rev-vdW-DF2//r²SCAN+rVV10 run on α-cristobalite SiO2(101) slab with 4.9 single Si–OH groups per square nanometer of surface, reaction In-O-H* + InMe3 → In-O-InMe2* + CH4 (next cycle's ligand exchange; following O-H* + InMe3 → O-InMe2* + CH4 and then O-InMe2* + H2O → O-InMe(OH)* + CH4 and then O-InMe(OH)* + H2O → O-In(OH)2* + CH4; the grafted In is bonded to one O and one OH of the surface), in-plane supercell area of 1.63 nm² (remark: not checked against measurements; the reference surface relaxed to a lower form; the starting fragment isn't quite the equation's) finished: reactant adsorption energy (negative if bound) = -0.68 eV